Calculated properties

## LaGaSbBi (space group No. 4), tin replacing bismuth, 1 of 8 replaced
r²SCAN results
remark: doubtful
substitution energy: 0.29 eV

## Y2ZnMnO6 (space group No. 12), neutral zinc vacancy, pure-element reservoirs, 40-atom supercell
r²SCAN+rVV10 results
defect formation energy: 5.68 eV